Computed values

LaAuAl3 (space group I4mm), r2SCAN structure by r2SCAN + spin-orbit coupling => ballistic conductance per area (across the (001) plane) 0.311 ×10¹⁵ S/m², ballistic conductance per area (across the (100) plane) 0.336 ×10¹⁵ S/m², ballistic conductance per area (across the (110) plane) 0.308 ×10¹⁵ S/m², ballistic conductance per area (across the (101) plane) 0.339 ×10¹⁵ S/m², ballistic conductance per area (across the (111) plane) 0.314 ×10¹⁵ S/m²
reaction of adsorbed cyclo[C(CHC)CCHCHCH] with adsorbed O to adsorbed cyclo[C(CHC)CCCHCH] and OH on Ru(0001) by rev-vdW-DF2 => C-H distance in the transition state (breaking bond) 1.47 Å, H-O distance in the transition state (forming bond) 1.21 Å, magnitude of the transition state's imaginary frequency (rigid slab) 1494 cm-1, net Bader charge on the adsorbate in the transition state -1.75 e, zero-point correction to the forward barrier -0.11 eV
amorphous InGaZnO4 (cooled at 270 K/ps), O atom (neighbours Zn at 1.93 Å (which has 3 O), Zn at 2.02 Å (4 O), In at 2.10 Å (5 O), In at 2.25 Å (6 O); 2.25 Å from the defect) at an O vacancy (charge +2; the missing O was bonded to 1 In and 3 Zn; nearest metals Zn at 1.9 Å, Zn at 2.1 Å, In at 2.6 Å, Zn at 2.9 Å and Ga at 3.3 Å) by LAK on r2SCAN geometries (remark: such values missed their lab check; a learned potential made the glass; includes a lasting rearrangement of the glass) => quadrupole coupling C_Q of ¹⁷O 2.59 MHz, field-gradient asymmetry η 0.68
(100) silicon with a 2×1 dimer reconstruction and every dimer atom singly F-terminated, etch step (*Si)2(*SiF)SnF + HF(g) → (*Si)2SnF2 + *SiHF (HF breaking the Sn-Si dimer bond; Sn in place of the reacting Si atom), supercell cross-section 1.18 nm² by r2SCAN+rVV10 (remark: this method missed its lab check on barriers) => activation barrier (from the adsorbed state) 1.15 eV, transition-state energy (relative to the separated reactants) 0.77 eV, reverse barrier 1.45 eV
zinc blende aluminum antimonide, interstitial H, charge state -1, free-carrier scattering neglected, defect concentration 1 × 10²⁰ cm⁻³ by HSE06 (partly with r2SCAN force constants) + T-matrix and Boltzmann transport (remark: the same calculation in r2SCAN missed its lab check on dopants that give free carriers; the defect's scattering is probably a little low; rough, as an atom is too loosely held to be harmonic) => mean phonon-defect scattering rate (0.5 THz) 0.039 ns⁻¹, mean phonon-defect scattering rate (1 THz) 0.90 ns⁻¹, mean phonon-defect scattering rate (1.5 THz) 22 ns⁻¹, mean phonon-defect scattering rate (2 THz) 46 ns⁻¹, mean phonon-defect scattering rate (3 THz) 55 ns⁻¹
Ta_5 cluster on the clean TiN(100) surface, unreacted adsorbed state by RPBE (remark: the same calculation in r2SCAN+rVV10 missed its lab check; the program warned about an electronic state) => energy of the heaped or upright form less the flat-lying form -0.44 eV
an O vacancy holding one H in amorphous In-Zn oxide (In:Zn = 1:2), Fermi level at the conduction band minimum, against ½O2 and ½H2 by DFT (r2SCAN) (remark: a learned potential made the glass; not checked against measurements; some of its traps are shallow in r2SCAN, and may ionise in a larger cell) => standard deviation over sites of the formation energy (charge -1) 0.46 eV
amorphous WO3 surface bearing 4.1 OH groups per square nanometer, a model of the native oxide on W metal, inhibitor layer of bis(dimethylamino)dimethylsilane (bound by SiMe2(NMe2)2 + 2 H* → SiC4H13N* + C2H7N), simulation cell cross-section 1.46 nm² by HSE06-D3(BJ)//r2SCAN+rVV10 (remark: r2SCAN+rVV10 missed its lab check on layers' densities and losses; one patch of a glass that a learned potential made; the first product reacted further) => saturation coverage (until sites run out or further molecules gain over 1.1 eV less than the first) 1.4 molecules per nm²
gaseous fluorotrimethylsilane (SiMe3F), F atom (bonded to Si), free molecule by r2SCAN+rVV10 => bond length F-Si 1.61 Å
SiH* → H* + Si* on the Si-terminated (110) surface of Mo3Si by optB88-vdW//rev-vdW-DF2 (remark: the same calculation in rev-vdW-DF2 missed its lab check) => activation barrier from the adsorbed reactant 0.35 eV
wurtzite gallium(III) nitride (space group P6_3mc), Ge–N defect pair (Ge(Ga)–N(i)), charge state 0 by DFT (r2SCAN) (remark: such values missed their lab check) => initial-state N 1s binding-energy shift from the perfect crystal (one atom 0.8 Å from the defect's centre) -0.41 eV, initial-state N 1s binding-energy shift from the perfect crystal (one atom 1.4 Å from the defect's centre) -0.81 eV, initial-state N 1s binding-energy shift from the perfect crystal (mean over 2 atoms 2.5 Å from the defect's centre) 0.56 eV, initial-state N 1s binding-energy shift from the perfect crystal (one atom 2.8 Å from the defect's centre) 0.35 eV, initial-state N 1s binding-energy shift from the perfect crystal (one atom 3.2 Å from the defect's centre) -0.13 eV, initial-state N 1s binding-energy shift from the perfect crystal (one atom 3.3 Å from the defect's centre) -0.12 eV
(-201) slab in vacuum with 10 cation layers cleaved from bulk θ-Al2O3 (space group C2/m), indices based on a 11.8 × 2.9 × 5.6 Å unit cell, bare surfaces by r2SCAN+rVV10 (remark: not checked against measurements; the k-mesh can miss a band edge) => ionisation energy (mean of both faces) 7.93 eV, electron affinity (mean of both faces) 2.82 eV, calculated band gap (counting any surface states) 5.11 eV